Computed values

r2SCAN meta-GGA gives a Ce_{Zr} center in O₂Zr [Pca2₁] (remark: this charge state isn't settled) a net atomic charge of Ce from Bader analysis, defect charge state -3 of 2.05 e.

r²SCAN+rVV10 predicts that a Ce_{W} center in tungstenite (S₂W) [P6₃/mmc] (remark: this charge state isn't settled) has a net atomic charge of Ce from Bader analysis, defect charge state 0 of 1.63 e.

r2SCAN meta-GGA predicts that Ce on La's site in hexagonal La2O3 [P-3m1] (remark: this charge state isn't settled; may be far off, from a poor partition) has a net atomic charge of Ce from Bader analysis, defect charge state -1 of 1.92 e and a net atomic charge of Ce from Bader analysis, defect charge state -3 of 1.60 e.

r2SCAN meta-GGA predicts that a Ce_{Al} center in alpha-Al₂O₃ has a net atomic charge of Ce from Bader analysis, defect charge state +1 of 2.35 e and a net atomic charge of Ce from Bader analysis, defect charge state 0 of 2.02 e.